Computed values

DFT-r2SCAN run on ScTcRu2 [Fm-3m] finished: volume = 15.2 Å³ per atom
DFT-r2SCAN run on potassium difluorodioxoiodate [Pca21], window: 700 1400 finished: strongest Raman line between 700 and 1400 cm⁻¹ = 804 cm⁻¹, scattering efficiency of the strongest Raman line between 700 and 1400 cm⁻¹ = 295.4 10⁻⁹ per cm and steradian, scattering efficiency of all the Raman lines between 700 and 1400 cm⁻¹, longitudinal ones aside = 701.0 10⁻⁹ per cm and steradian, share of the strongest Raman line between 700 and 1400 cm⁻¹ in the spectrum's area = 27 %, highest vibration at Γ, without the longitudinal shift = 849 cm⁻¹
DFT-r2SCAN run on IrZn [Pm-3m] finished: density = 15.81 g/cm³, energy above competing phases = 69 meV/atom, cohesive energy = 4.47 eV/atom, states at Fermi level = 0.79 per eV per atom
DFT-r2SCAN run on Li2SrNb2O7 [I4/mmm] finished: magnetic moment = 0.00 μB per atom
HSE06+D3 run on Ga2B3N3Te2 [P3] finished: volume = 19.3 Å³ per atom
DFT-PBEsol run on LuIn2 [P6/mmm] finished: phonon-limited resistivity at 300 K = 24.8 μΩ cm
DFT-r2SCAN run on FeCu2P2 [C2/m] finished: volume = 13.8 Å³ per atom
HSE06, of the electrons alone, at long wavelengths run on Ba(SCN)Cl [P21/m] finished: birefringence = 0.284, refractive index = 1.765
DFT-r2SCAN run on ThPa3Co4Sn4 [I-42m] finished: computed band gap = 0.00 eV
r2SCAN+rVV10 run on brucite-type zinc dihydroxide finished: formation energy = -1.29 eV per atom; vs measured: Zn(OH)2 (beta): formation enthalpy -641.91 kJ/mol (298 K)
HSE06 with spin-orbit coupling run on ordered SnSe0.5S0.5 [Pmc21] finished: excess of the least direct gap over the band gap by HSE06 with spin-orbit coupling = 0.31 eV, narrowing of HSE06's band gap by spin-orbit coupling = 0.04 eV
DFT-PBEsol run on YRh6Si3B [P-6m2] finished: magnetic moment = 0.00 μB per atom